L10 PdCd, (100) slab / r2SCAN / work function Φ 4.0 eV
Al deposited on Al(100) at 270 K at a rate of 0.17 ML/s / PBE / step-edge descent barrier 0.416 eV